Calculated properties

| formula | symmetry | functional | Pa magnetic moment [μ_B] |
|---|---|---|---|
| K2La2PaS6 | #12 | r2SCAN+rVV10 | 0.89 |